Computed values

formula & symmetry & system & method & result \\
\hline
monoclinic Sn$_{2}$Be$_{2}$AsP$_{3}$(3 1 -1) & No. 5 & - & r2SCAN+rVV10 & E$_{surf}$ 1.11 J/m2 \\
Ti6VGa5 & P2/m & (001) surface & r2SCAN & E$_{ad}$ of F using r²SCAN -2.137 eV \\
orthorhombic Pd$_{3}$Ba$_{2}$ & No. 63 & - & r2SCAN & theoretical density 7.10 g/cm³; energy above the convex hull of competing phases 80 meV atom⁻¹; cohesive energy (E$_{coh}$) 3.82 eV atom⁻¹; N(E$_{F}$) 0.19 per eV per atom \\
monoclinic AgGeSiP$_{3}$(0 1 0) & No. 9 & - & r2SCAN & E$_{surf}$ 0.78 J/m2 \\
MgB2C2 & Pnnm & (001) surface & r2SCAN+rVV10 & E$_{vac}$ − E$_{VBM}$ (semilocal DFT) 4.63 eV; depth of the conduction band minimum below the vacuum level in semilocal DFT 3.12 eV \\
cubic In$_{8}$SbAs$_{7}$ & No. 216 & La atom occupying an In lattice site & the study of a defect (r2SCAN+rVV10, against HSE06's band edges) & defect formation energy (DFE) with E$_{F}$ at the center of the band gap, under defect-favoring growth conditions 1.95 eV \\
Rb2NaBiSe4 & I-42m & - & r2SCAN+rVV10 & magnetization M 0.00 μ_B/atom \\
trigonal ZnGeTeO$_{6}$ & No. 149 & neutral O vacancy & r2SCAN & change in total supercell magnetisation on introducing a vacancy 0.00 μB \\
tetragonal SnAg$_{2}$Lu$_{2}$(2 0 1) & No. 127 & - & r2SCAN & E$_{surf}$ 1.07 J/m2 \\
monoclinic ZrSc$_{8}$N$_{6}$ & No. 12 & - & r2SCAN & magnetization M 0.00 μ_B/atom \\
Sc2CS & R-3m & - & r2SCAN & theoretical density 3.65 g/cm³; energy above the convex hull of competing phases -62 meV atom⁻¹; cohesive energy (E$_{coh}$) 6.21 eV atom⁻¹; N(E$_{F}$) 0.03 per eV per atom \\
monoclinic KSbO$_{2}$ & No. 15 & - & the study of doping limits (r2SCAN, against HSE06's band edges) & p-type pinning energy relative to the VBM 0.33 eV \\